compound; space group; theory; result
KH₂C₁₀O₈S₄; P-1; r2SCAN; "average phonon frequency of the K atoms 116 cm^-1; average phonon frequency of the H atoms 1295 cm^-1; average phonon frequency of the C atoms 863 cm^-1; average phonon frequency of the O atoms 492 cm^-1; average phonon frequency of the S atoms 328 cm^-1"
MnGaF₅; C2/c; r2SCAN+U; "average phonon frequency of the Mn atoms 191 cm^-1; average phonon frequency of the Ga atoms 265 cm^-1; average phonon frequency of the F atoms 293 cm^-1"
Ag2HgGeTe3Se; Cm; r2SCAN+rVV10; "average phonon frequency of the Ag atoms 79 cm^-1; average phonon frequency of the Hg atoms 54 cm^-1; average phonon frequency of the Ge atoms 177 cm^-1; average phonon frequency of the Te atoms 108 cm^-1; average phonon frequency of the Se atoms 141 cm^-1"
MgRu₂O₆; P321; r2SCAN; "average phonon frequency of the Mg atoms 360 cm^-1; average phonon frequency of the Ru atoms 250 cm^-1; average phonon frequency of the O atoms 460 cm^-1"
Gd2TeS2; P-3m1; r2SCAN+rVV10; "average phonon frequency of the Gd atoms 101 cm^-1; average phonon frequency of the Te atoms 92 cm^-1; average phonon frequency of the S atoms 244 cm^-1"
MnP₂S₆; C2; r2SCAN+rVV10; "first moment of the normalized phonon density of states 279 cm^-1; Debye temperature θD from the average phonon frequency 535 K; largest frequency gap in the phonon band structure 102 cm^-1; zero-point energy correction 51.8 meV per atom; constant-volume specific heat capacity at 298 K 0.609 J/g·K"
silver jarosite (AgFe₃(SO₄)₂(OH)₆); -; r2SCAN+U; "average phonon frequency of the Ag atoms 55 cm^-1; average phonon frequency of the Fe atoms 246 cm^-1; average phonon frequency of the H atoms 1664 cm^-1; average phonon frequency of the S atoms 679 cm^-1; average phonon frequency of the O atoms 474 cm^-1"
Ba₇Pd(BO₃)₆; R-3; r2SCAN; "average phonon frequency of the Ba atoms 100 cm^-1; average phonon frequency of the Pd atoms 245 cm^-1; average phonon frequency of the B atoms 871 cm^-1; average phonon frequency of the O atoms 451 cm^-1"
Zn₃BeSe₄; I-42m; r2SCAN; "average phonon frequency of the Zn atoms 149 cm^-1; average phonon frequency of the Be atoms 443 cm^-1; average phonon frequency of the Se atoms 164 cm^-1"
Tl₂MnSnTe₄; I-42m; r2SCAN+rVV10; "average phonon frequency of the Tl atoms 37 cm^-1; average phonon frequency of the Mn atoms 141 cm^-1; average phonon frequency of the Sn atoms 128 cm^-1; average phonon frequency of the Te atoms 89 cm^-1"
Mn₃AuN; Pm-3m; r2SCAN; "average phonon frequency of the Mn atoms 216 cm^-1; average phonon frequency of the Au atoms 93 cm^-1; average phonon frequency of the N atoms 527 cm^-1"
IrAl₃; P6₃/mmc; r2SCAN; "average phonon frequency of the Ir atoms 120 cm^-1; average phonon frequency of the Al atoms 288 cm^-1"